monoclinic ZrO2 [P21/c], Cl on O's site next to a vacancy of O, charge -1, on the O site with 3 Zr at 2.05 to 2.16 Å, atom: O with 4 Zr at 2.16 to 2.30 Å, 3.0 Å from the defect | r²SCAN | ground-state partial charge on oxygen from Bader analysis -1.36 e | O Bader charge variation ΔQ with respect to the perfect lattice 0.00 e
quartz-type GeO2, defect pair of hafnium replacing germanium and silicon replacing germanium, charge 0 | r²SCAN | atoms-in-molecules (AIM) charge of one oxygen atom 0.7 Å from the defect's center -1.45 e | atoms-in-molecules (AIM) charge of one oxygen atom 2.1 Å from the defect's center -1.45 e | atoms-in-molecules (AIM) charge of one oxygen atom 2.6 Å from the defect's center -1.26 e | atoms-in-molecules (AIM) charge of one oxygen atom 2.7 Å from the defect's center -1.45 e | q_Bader(O) for one atom 2.9 Å from the defect center (lower of 2 distinct values at this distance) -1.45 e | average Bader charge of 2 O atoms 2.9 Å from the defect center (higher-valued of 2 types at that distance) -1.26 e